DFT results

Task: estimate the SOGGA result for the (11-20) surface of CoNi4Cu3 (space group P3m1) (6.2 Å film).
Answer: electron work function 4.53 eV

Q: What does r2SCAN give for the (11-20) surface of Zr4SnC2Sb (space group P-6m2) (6.7 Å film)?
A: The electron work function is 3.40 eV.

Task: estimate the HSE06 result for Ti6PtGe2(10-10) (space group P-62m) (18.6 Å film).
Answer: electron work function 4.15 eV

Task: estimate the HSE03 result for the (10-11) surface of Ta7Ir6 (space group R-3m) (13.4 Å film).
Answer: electron work function 4.50 eV

Task: estimate the HISS+SOC result for a thin (10-10)-oriented layer of Sr6RhSb2 (about 8 Å thick (on the ordered crystal's own axes)).
Answer: electron work function 2.58 eV

Q: What does r2SCAN give for BaRhTeO6(11-20) (space group P312) (7.8 Å film)?
A: The electron work function is 5.26 eV.

Task: estimate the r2SCAN+D3(BJ)-ATM result for S incorporated on the Cl sublattice (S_Cl) in a sheet of Y2GeCl2 (1 in 14) (remark: doubtful).
Answer: electron work function 4.45 eV

Task: estimate the r2SCAN result for LaRuIn(10-10) (space group P-62m) (6.4 Å film).
Answer: electron work function 2.76 eV

Task: estimate the r2SCAN result for Mg4ZrAg5(110) (space group P4/mmm) (9.0 Å film).
Answer: electron work function 3.98 eV

Q: What does r2SCAN give for the (0001) surface of rhombohedral Ni3Se2 (space group R32) (9.5 Å film)?
A: The electron work function is 5.26 eV.

Q: What does MS-B86bl give for MgZr3(100) (space group Pmmn) (10.3 Å film)?
A: The electron work function is 3.92 eV.

Task: estimate the LDA result for a free-standing 2D crystal of MoReS2Se2 (space group Pm) (2 layers).
Answer: electron work function 4.53 eV

Q: What does MS-B86bl give for the (11-20) surface of LaNiCuGa (space group R3m) (10.5 Å film)?
A: The electron work function is 3.37 eV.

Q: What does r2SCAN give for the (001) surface of HfPt2 (space group I4/mmm) (13.0 Å film)?
A: The electron work function is 4.79 eV.

Q: What does HSE06 give for HfCoGe(100) (space group Pnma) (16.0 Å film)?
A: The electron work function is 4.74 eV.

Task: estimate the PBEsol result for a thin (100)-oriented layer of La3PtTe2 (about 9 Å thick (on the ordered crystal's own axes), with Se for the outermost Te).
Answer: electron work function 2.84 eV